DFT results

Ta2NbMo [Fm-3m] by DFT-r2SCAN → stiffness coefficient c11 312 GPa, stiffness coefficient c12 163 GPa, stiffness coefficient c44 38.6 GPa
LiClO4 [Pnma] by DFT-r2SCAN → stiffness coefficient c44 9.7 GPa, stiffness coefficient c55 25.9 GPa, stiffness coefficient c66 18.7 GPa
Fe2TiO4 [C2/c] by r2SCAN+U → stiffness coefficient c11 235 GPa, stiffness coefficient c12 139 GPa, stiffness coefficient c13 106 GPa, stiffness coefficient c22 261 GPa, stiffness coefficient c23 110 GPa, stiffness coefficient c33 254 GPa
Ti5MnFe4 [P4/mmm] by DFT-r2SCAN → stiffness coefficient c11 373 GPa, stiffness coefficient c12 99.4 GPa, stiffness coefficient c13 73.6 GPa, stiffness coefficient c33 347 GPa, stiffness coefficient c44 80.3 GPa, stiffness coefficient c66 86.8 GPa